Al on Zr's site next to Sr on Hf's site in HfZrO4 (space group Pc) (an ordered alloy) was studied in HSE06 hybrid DFT (remark: shallow levels aren't counted), where its min. stable charge state equals -3 e.
Hf on Zr's site next to N on O's site in monoclinic ZrO2 (space group P21/c) was studied in HSE06 hybrid DFT (remark: shallow levels aren't counted), where its min. stable charge state equals -1 e.
The (C_Si + Al_Si) complex in β-trisilicon tetranitride was studied in HSE06 hybrid DFT (remark: shallow levels aren't counted), where its min. stable charge state equals -3 e.
Within HSE06 hybrid DFT, Sn on In's site next to W on In's site in InGaZnO4 (space group P2/m) (an ordered alloy) (remark: shallow levels aren't counted) is found to have a min. stable charge state of 2 e.
A vacancy of C next to interstitial H in C (space group Fd-3m) was studied in HSE06 hybrid DFT (remark: v_C–H_i(-3) may not be converged; shallow levels aren't counted), where its min. stable charge state equals -3 e.
The (Cu_i + N_O) complex in α-quartz silicon(IV) oxide (space group P3221, trigonal) was studied in HSE06 hybrid DFT (remark: the host may rearrange around N_O–Cu_i(-2); shallow levels aren't counted), where its min. stable charge state equals -2 e.
Within HSE06 hybrid DFT, N on O's site next to interstitial H in rutile SnO2 (space group P42/mnm) (remark: shallow levels aren't counted) is found to have a min. stable charge state of 0 e.
Within HSE06 hybrid DFT, the (Y_Ti + Mg_Ti) complex in anatase titanium(IV) oxide (space group I41/amd, tetragonal) (remark: shallow levels aren't counted) is found to have a min. stable charge state of -3 e.
Within HSE06 hybrid DFT, the (F_i + Fe_Ga) complex in hexagonal gallium mononitride (remark: Fe_Ga–F_i can rearrange into a lower defect; shallow levels aren't counted) is found to have a min. stable charge state of -1 e.
Within HSE06 hybrid DFT, the (V_B + Mg_B) complex in h-boron nitride (remark: Mg_B–v_B(-4) may not be converged; Mg_B–v_B can rearrange into a lower defect; shallow levels aren't counted) is found to have a min. stable charge state of -4 e.
Within HSE06 hybrid DFT, the (Cd_In + Cd_In) complex in zinc-blende indium monophosphide (space group F-43m, cubic) (remark: shallow levels aren't counted) is found to have a min. stable charge state of -2 e.
N on O's site next to Ta on Hf's site in monoclinic HfO2 (space group P21/c) was studied in HSE06 hybrid DFT (remark: shallow levels aren't counted), where its min. stable charge state equals -2 e.
The (Hf_La + Ge_La) complex in A-type lanthanum sesquioxide was studied in HSE06 hybrid DFT (remark: the host may rearrange around Ge_La–Hf_La(-2); shallow levels aren't counted), where its min. stable charge state equals -2 e.
Ti on In's site next to a vacancy of In in bixbyite In2O3 (space group Ia-3) was studied in HSE06 hybrid DFT (remark: shallow levels aren't counted), where its min. stable charge state equals -2 e.
Within HSE06 hybrid DFT, the (Ni_i + Ge_Si) complex in c-elemental silicon (remark: Ge_Si–Ni_i(0) is lower with its parts further apart; shallow levels aren't counted) is found to have a min. stable charge state of 0 e.
The (N_O + F_O) complex in β-gallium sesquioxide (space group C2/m, monoclinic) was studied in HSE06 hybrid DFT (remark: shallow levels aren't counted), where its min. stable charge state equals 0 e.
The (H_i + F_O) complex in tetragonal hafnium(IV) silicate (space group I41/amd, tetragonal) was studied in HSE06 hybrid DFT (remark: some electrons of F_O–H_i(-4) may be the host's own; shallow levels aren't counted), where its min. stable charge state equals -4 e.
Within HSE06 hybrid DFT, the (N_O + N_O) complex in C-type scandium sesquioxide (remark: shallow levels aren't counted) is found to have a min. stable charge state of -2 e.
The (V_Si + P_C) complex in 4H-carborundum was studied in HSE06 hybrid DFT (remark: P_C–v_Si can rearrange into a lower defect; shallow levels aren't counted), where its min. stable charge state equals -3 e.
La on Al's site next to interstitial Cu in alpha-Al2O3 (space group R-3c) was studied in HSE06 hybrid DFT (remark: the host may rearrange around La_Al–Cu_i(-1); shallow levels aren't counted), where its min. stable charge state equals -1 e.
Within HSE06 hybrid DFT, the Sc_Ce defect in ceria (ceric oxide) (space group Fm-3m, cubic) (remark: shallow levels aren't counted) is found to have a min. stable charge state of -1 e.
Si vacancy in ZrSiO4 (space group I41/amd) was studied in HSE06 hybrid DFT (remark: v_Si can rearrange into a lower defect; shallow levels aren't counted), where its min. stable charge state equals -4 e.
The (O_S + N_S) complex in 2H-tungsten(IV) sulfide was studied in HSE06 hybrid DFT (remark: shallow levels aren't counted), where its min. stable charge state equals -1 e.